First-principles data

Calculations on Zr4VGa3 in #140 with DFT (r2SCAN) yield a magnitude of CQ(V) of 5.35 MHz and a frequency of the uppermost V NQR line of 1.15 MHz.
With DFT (r2SCAN), we obtain for Ca11Si9As16 in #1 a splitting of the top two valence bands of 0.36 eV.
With DFT (r2SCAN), we obtain for Rb4U3O8(AsO4)2 in #11 a calculated bandgap energy of 2.27 eV.
With DFT (r2SCAN), we obtain for YSc2HfN4 in #10 an optical absorption per unit volume of a small spherical particle in water between 400 and 700 nm of 4.1 μm²/μm³ and an optical absorption per unit volume of a small spherical particle in water between 700 and 1350 nm of 35 μm²/μm³.
Calculations on Pd6GaAl in #123 with DFT (r2SCAN) yield an avg. Bader vol. (Pd) of 16.3 Å³, an avg. Bader vol. (Ga) of 12.0 Å³ and an avg. Bader vol. (Al) of 7.0 Å³.
Calculations on C13H14Br2Ti in #15 with r²SCAN+rVV10 yield a formation energy relative to the convex hull of 114 meV per atom, a cohesive energy (E_coh) of 4.88 eV per atom and a density of 2.00 g/cm³.
With DFT (r2SCAN), we obtain for Y2O(CN2)2 in #15 a Pugh's ratio B/G of 2.11, a longitudinal sound velocity vL of 6.78 km s⁻¹, a transverse sound velocity of 3.65 km s⁻¹, a mean sound speed of 4.08 km s⁻¹, a TD of 533 K and a minimum lattice contribution to the thermal conductivity of 1.5 W m-1 K-1.
Calculations on Y8CoCu2 in #12 with DFT (r2SCAN) yield an avg. spin mag. moment per Co (own + induced) of 0.93 Bohr magnetons.
Calculations on C3H5N9O3 in P21 with r²SCAN+rVV10 yield a number of electrons in occupied 2p states per C atom of 2.4, a barycentre of the filled part of the C 2p band referenced to the valence band edge Ev of -4.92 eV, a number of electrons in occupied 1s states per H atom of 0.5, a barycentre of the filled part of the H 1s band referenced to the valence band edge Ev of -5.46 eV, a number of electrons in occupied 2p states per O atom of 4.6 and a barycentre of the filled part of the O 2p band referenced to the valence band edge Ev of -2.31 eV.
Calculations on MnCo3 in Pm-3m with DFT (r2SCAN) yield a dNN(Mn–Co) of 2.55 angstrom.
Calculations on ZrMn5Al in #62 with DFT (r2SCAN) yield a magnetic moment per atom of 0.29 μB per atom.
Calculations on TlCu6S4 in #139 with DFT (r2SCAN) yield a lightness in the CIE L*a*b* color space of 61, a color coordinate a* of 0.00, a CIE 1976 b* coordinate of 2 and a CIELAB chroma C* of 2.
With DFT (r2SCAN), we obtain for Mn2GeTe2F2 in #115 a number of electrons in occupied 3d states per Mn atom of 5.3, a barycentre of the filled part of the Mn 3d band referenced to the valence band edge Ev of -3.80 eV, a number of electrons in occupied 4s states per Ge atom of 1.9, a barycentre of the filled part of the Ge 4s band referenced to the valence band edge Ev of -7.58 eV, a number of electrons in occupied 4p states per Ge atom of 2.0 and a barycentre of the filled part of the Ge 4p band referenced to the valence band edge Ev of -3.61 eV.
Calculations on Pd4Sb in I4/m with DFT (r2SCAN) yield a plasma energy of 5.80 eV, a √⟨v_F²⟩ of 6.68 ×10⁵ m/s, a λ × ρ0 of 10.2 ×10⁻¹⁶ Ω m², a lowest Drude plasma frequency of 5.64 eV, a maximum plasma energy ħω_p of 5.88 eV and a product of resistivity and electron mean free path along the most favourable axis of 9.69 ×10⁻¹⁶ Ω m².
Calculations on LaSbO4 in #88 with hybrid DFT (HSE06) yield a calculated smallest direct gap of 4.59 eV, a bandgap calculated with spin–orbit coupling (SOC) of 4.58 eV and a calculated lowest direct bandgap including spin-orbit interaction of 4.58 eV.
Calculations on FeTiF6 in #71 with r²SCAN+U yield a me* (DOS) of 20 mₑ, a Nc at 300 K of 2.2e+21 cm^-3, a splitting between the lowest CB and the next like-spin CB of 0.00 eV, an effective mass (holes) of 14 mₑ, a hole DOS mass mdh of 12 mₑ and a NV (300 K) of 1.1e+21 cm^-3.
Calculations on Ti4Co7Sn6 in #166 with DFT (r2SCAN) yield a number of electrons in occupied 5p states per Sn atom of 3.1 and a centroid of the occupied Sn 5p PDOS (EF = 0) of -3.63 eV.
With r²SCAN+rVV10 shifted to the HSE06 gap, we obtain for USnF6 in P2/c an index of refraction for b-polarized light (589 nm) of 1.67, a refractive index (589 nm, nearly ⊥ bc plane) of 1.71 and a principal refractive index at 589 nm (axis inclined 3° to c) of 1.73.
With r²SCAN + spin-orbit coupling, we obtain for PbN2S2 in #19 a SOC-induced valence-band spin splitting of 22 meV, a conduction-band spin splitting of 11 meV and a conduction-band spin-splitting coefficient α of 0.16 eV Å.
Calculations on TaV2Ga2 in #12 with DFT (r2SCAN) yield a bare Drude plasma energy of 3.44 eV, a minimum unscreened plasma energy over polarizations of 2.75 eV, a lowest plasmon energy of 19.09 eV, an opaque-surface solar absorptance α_sol of 43 %, a fraction of daylight transmitted by a 10-nm-thick film of 20 % and a spectral width of the indefinite-permittivity range of 0.00 eV.
With DFT (r2SCAN), we obtain for CaPt4Au8 in #139 a formation energy per atom of -0.22 eV per atom.
Calculations on Cu4MnCl6F in #216 with DFT (r2SCAN) yield an avg. spin mag. moment per Mn (own + induced) of 3.99 Bohr magnetons.
Calculations on K14Cd9Tl21 in #189 with DFT (r2SCAN) yield an avg. Bader vol. (K) of 26.0 Å³, an avg. Bader vol. (Cd) of 26.2 Å³ and an avg. Bader vol. (Tl) of 43.0 Å³.
With DFT (r2SCAN), we obtain for Mg3Ni20B6 in #225 a real relative permittivity (n² − k²) at 633 nm of -8.4 and an ε2 at 633 nm of 17.
With DFT (r2SCAN), we obtain for YMgRu in P-62m a DOS(EF) of 0.59 per eV per atom.
Calculations on NaGdTiO4 in #57 with DFT (r2SCAN) yield a bandgap pressure coefficient αP of 24.5 meV/GPa, a calculated derivative of the band gap with respect to ln V of -2.89 eV, a calculated V(∂Eg^dir/∂V) of -2.89 eV, a volume dependence of the magnetic moment, ∂ln m/∂ln V of 0.01 and a K of 118 GPa.
With r²SCAN+U, we obtain for NaV3(PO4)3 in Ima2 an elastic tensor component C11 of 209 GPa, an elastic tensor component C12 of 34.6 GPa, an elastic tensor component C13 of 53.9 GPa, an elastic tensor component C22 of 246 GPa, an elastic tensor component C23 of 66.7 GPa and an elastic tensor component C33 of 171 GPa.
With DFT (r2SCAN), we obtain for Tl2BaCdF6 in #14 an avg. Bader vol. (Tl) of 30.3 Å³, an avg. Bader vol. (Ba) of 25.1 Å³, an avg. Bader vol. (Cd) of 14.3 Å³ and an avg. Bader vol. (F) of 16.3 Å³.
Calculations on Li2S·5H2O in Cmcm with r²SCAN+rVV10 shifted to the HSE06 gap yield a n(0) of 1.68, a clamped-ion dielectric permittivity ε(∞) of 2.82, a refractive index n (λ = 589 nm) of 1.70, a long-wavelength Δn of 0.047, a birefringence at a wavelength of 589 nm of 0.052 and an Abbe number of 38.
Calculations on Fr3YS3 in #12 with r²SCAN+rVV10 yield a number of electrons in occupied 4d states per Y atom of 1.9, a number of electrons in occupied 3p states per S atom of 5.1 and a barycentre of the filled part of the S 3p band referenced to the valence band edge Ev of -0.72 eV.
Calculations on SrCuSi in P-6m2 with DFT (r2SCAN) yield an average volume per atom of 22.6 Å³/atom.
With r²SCAN+rVV10, we obtain for PtAl2Br4Cl4 in #12 an electron effective mass along the b axis of 1.4 mₑ and an electron effective mass along an axis tilted 9 degrees from [101] of 31 mₑ.